crystal & space group & case & theory & remark & result \\
\hline
L10 NiPt(110) surface & - & 3.8 Å thick & WC & - & WF 5.4 eV \\
Li2MgSi & P-43m & Pt substituting for Li (site 1 of 3), 1 in 16 & r²SCAN & - & cell length a 6.296 angstrom; avg. dopant–NN distance (8 neighbors) 2.587 angstrom; relative change in mean atomic volume -1.607 % \\
ordered ZnS0.5Se0.5(11-20) surface & R3m & 5.8 Å thick & r²SCAN+rVV10 & - & IP 6.1 eV \\
L10 CuNi & - & - & GGA-PBEsol & - & cell volume per atom 11 Å³ per atom \\
tungsten molybdenum silicide (W2MoSi6) & Immm & (001) face, 19.4 Å thick & GGA-PBE & - & WF 4.9 eV \\
zirconium silver antimonide (Zr5AgSb3) & P6_3/mcm & Hf_{Zr} (14-fold site), x_Hf = 5% & GGA-PBE & - & cell length a 8.725 angstrom; c 5.893 angstrom; avg. dopant–NN distance (14 neighbors) 3.242 angstrom; relative change in mean atomic volume -0.125 % \\
Bi2Te2S & R-3m & freestanding sheet, 1 ML & PET-OMAD-S+D3(BJ) (machine-learned potential) & - & minimum optical phonon frequency ω_min at the Γ point (imaginary modes negative) 39.04 1/cm \\
lead tin selenide (Pb5SnSe6) & P2/m & In_{Pb} (site 3 of 3), 1 in every 10 substituted & GGA-PBE & - & calculated E_gap (HOMO-LUMO) 0.000 eV \\
Ni-Al compound NiAl & - & (110)-cut slab, slab thickness of about 8 Å & GGA-PBE & - & electronic density of states near the Fermi level (within about 0.2 eV) 0.507 states/eV per atom \\
ruthenium gallium phosphide (Ru2GaP) & P2_1 & - & GGA-PBEsol & doubtful: it includes the strain energy of another functional's geometry & ΔEf -0.5 eV atom⁻¹ \\
Sc2InGaAl2N6 & C2 & - & PET-OMat-S (machine-learned potential) & - & GH 104.5 GPa; E_Hill 265.0 GPa; frequency of the highest optical mode at Γ in the computed cell 669.5 1/cm; ΔE_mix vs. Imm2 ScInAlN3 and Imm2 ScGaAlN3 9.199 meV/atom \\
Cd2HgSTe2 & Imm2 & (010) surface, 4.5 Å film & PBE0@PBE & - & IP 6.1 eV \\